Computed values

Task: estimate the HSE06 on r2SCAN geometries result for an In atom (neighbours O at 2.04, 2.07, 2.11 and 2.11 Å; nearest metal Zn at 3.16 Å; 3.92 Å from the defect) at an O vacancy (charge +2; the missing O was bonded to 3 Ga; nearest metals Ga at 1.7 Å, Ga at 2.1 Å, Ga at 2.7 Å, Ga at 2.7 Å and In at 3.3 Å) in a-InGaZnO4 (cooling rate 3 K/ps) (remark: such values missed their lab check, which had only other elements; a learned potential made the glass; includes a lasting rearrangement of the glass).
Answer: quadrupole coupling C_Q of ¹¹⁵In -231 MHz and field-gradient asymmetry η 0.24

Task: estimate the LAK on r2SCAN geometries result for an In atom (bonded to 6 O; 3.76 Å from the defect) at an O vacancy (charge +2; the missing O was bonded to 3 In and 1 Zn; nearest metals In at 2.5 Å, In at 2.5 Å, In at 2.6 Å, Zn at 2.7 Å and In at 3.3 Å) in amorphous In-Ga-Zn-O (In:Ga:Zn = 10:1:1) (remark: such values missed their lab check, which had only other elements; a learned potential made the glass).
Answer: quadrupole coupling C_Q of ¹¹⁵In -231 MHz

Task: estimate the LAK on r2SCAN geometries result for an In atom (bonded to 5 O; 3.86 Å from the defect) at interstitial H (charge -1; as H on metal; nearest metals In at 1.9 Å, Zn at 2.0 Å, In at 2.0 Å, Ga at 3.2 Å and In at 3.5 Å) in amorphous In-Ga-Zn-O (In:Ga:Zn = 4:1:1) (remark: such values missed their lab check, which had only other elements; a learned potential made the glass; usually not the lowest form at this charge).
Answer: quadrupole coupling C_Q of ¹¹⁵In 108 MHz

Q: What does r²SCAN give for an In atom (bonded to 5 O; to 4 O without the defect; 2.64 Å from the defect) at interstitial H (charge -1; as a hydroxyl; nearest metals In at 2.6 Å, In at 2.7 Å, In at 2.8 Å, In at 2.8 Å and In at 3.1 Å) in amorphous In2O3 (a-In2O3) (remark: such values missed their lab check, which had only other elements; a learned potential made the glass; it may ionize in a larger cell; metals trap two of the electrons, and in HSE06 such forms are almost never as stable as charge +1; includes a lasting rearrangement of the glass; the sign means little, as η is near 1)?
A: The quadrupole coupling C_Q of ¹¹⁵In is 186 MHz and the field-gradient asymmetry η is 0.91.